First-principles data

Formula & Symmetry & Case & Method & Result \\
\hline
Ga$_2$Cu$_2$Se$_3$S & C2, no. 5 & under 3 GPa pressure & PET-OMat-S+D3(BJ) (machine-learned potential) & lowest optical-branch frequency at the BZ center (negative for an imaginary mode) 47.14 1/cm \\
GaNiV$_4$ & Cmmm, no. 65 & - & HSE & lowest optical-branch frequency at the BZ center (negative for an imaginary mode) -83.27 1/cm \\
Ni$_2$FeMn$_3$ & P4/mmm, no. 123 & -3% equibiaxial strain in (110) & r²SCAN & lowest optical-branch frequency at the BZ center (negative for an imaginary mode) 142.5 1/cm \\
Na2Ag2ThS4 & C2/m & - & r²SCAN & lowest optical-branch frequency at the BZ center (negative for an imaginary mode) 42.15 1/cm; average ε$_∞$ 5.236; static refractive index n(0) averaged over directions 2.288 \\
ordered WS$_{1.5}$Te$_{0.5}$ & P3m1, no. 156 & - & r2SCAN+D3(BJ) & lowest optical-branch frequency at the BZ center (negative for an imaginary mode) 24.90 1/cm \\
Si$_3$C & Imm2, no. 44 & - & GFN1-xTB (tight binding) & lowest optical-branch frequency at the BZ center (negative for an imaginary mode) 85.69 1/cm \\
GaZn$_2$Sc$_3$ & P-3m1, no. 164 & -1.6% equibiaxial strain in (0001) & r²SCAN & lowest optical-branch frequency at the BZ center (negative for an imaginary mode) 102.3 1/cm \\
LaAcNa$_2$Se$_4$ & P2/m, no. 10 & lattice fixed to that of Na$_2$AcYSe$_4$ & r²SCAN & lowest optical-branch frequency at the BZ center (negative for an imaginary mode) 48.58 1/cm; average ε$_∞$ 5.269; static refractive index n(0) averaged over directions 2.295 \\